hydroxylated (11̄02)-oriented α-Al₂O₃ slab with 4.1 singly coordinated and 4.1 bridging OH groups per nm², surface Al atom (bonded to 5 O, and to C of the adsorbate; 1.6 Å below the adsorbate-free surface's top heavy atom) beside reacted AlMe3 (split into C2H6Al (on Al and O) and CH3 (on Al)), 0.82 nm⁻² coverage by HSE06 ΔSCF on r2SCAN+rVV10 geometries (remark: its lab check passed, but had no case like this; its calibration, in a metal, may not carry over; other products may be lower) => Al 2p3/2 binding energy (referenced to the vacuum level of the adsorbate-free surface, calibrated to one measured line) 79.24 eV